Computed values

beta-GaCo, Re dopant on a Co site, 1 in 16 by optPBE-vdW (remark: doubtful: it includes the strain energy of another functional's geometry) → substitution energy 1.2 eV
LaCo2 (space group P6/mmm), Ce substituting for La, 1 in 8 by LDA → substitution energy 0.0 eV
SnSe5 (space group C2/m), Al substituting for Sn, 1 in 6 by HSE06+D3(BJ) (remark: doubtful: it includes the strain energy of another functional's geometry) → substitution energy -0.6 eV
melilite-type CuBa2Ge2O7, P dopant on an O site (next to 2 Ge), 1 in 28 by r²SCAN → substitution energy 5.7 eV
GaIn5P6 (space group P1), S dopant on a P site (site 2 of 3), 1 in 18 by PBEsol (remark: doubtful) → substitution energy 0.1 eV
AcNa2SbTe4 (space group P2/m), Bi dopant on a Te site (next to 2 Ac, 3 Na and 1 Sb), 1 in 16 by r²SCAN+D3(BJ)-ATM → substitution energy 2.4 eV
Ga2AgSe4 (space group P-42m), Cd dopant on an Ag site, 1 in 4 by HSE06 (remark: doubtful: it includes the strain energy of another functional's geometry) → substitution energy -1.5 eV
OsLaRb2O6 (space group Fm-3m), Zr dopant on a La site, 1 in 4 by r²SCAN+SOC → substitution energy 0.1 eV
GeSe2 (space group I-42d), Pd dopant on a Ge site, 1 in 16 by r²SCAN → substitution energy 2.0 eV
Ir2CoGa4 (space group R-3m), Rh substituting for Ir, 1 in 8 by PET-OMat-S (machine-learned potential) → substitution energy -0.3 eV
Co6MgAsP3 (space group P-6m2), Ir dopant on a Co site (4-fold site), 1 in 18 by HSE06 (remark: doubtful: the cell isn't fully relaxed) → substitution energy -0.4 eV
CuSbTe (space group P213), S dopant on a Te site, 1 in 8 by PBEsol → substitution energy -0.1 eV
Pt2Si (space group P31m), Al dopant on a Pt site (11-fold site), 1 in 18 by r²SCAN (remark: doubtful: the cell's symmetry or starting geometry may have kept it from a lower structure) → substitution energy 0.2 eV
ilmenite TiMgO3, Te dopant on a Ti site, 1 in 8 by AM05 (remark: doubtful: it includes the strain energy of another functional's geometry) → substitution energy 7.3 eV
VSe (space group Cmcm), Mg substituting for V, 1 in 16 by r²SCAN → substitution energy -0.6 eV
Zr5Hf3N8 (space group R-3m), Ti dopant on a Zr site (site 3 of 3), 1 in 10 by PBEsol → substitution energy 0.4 eV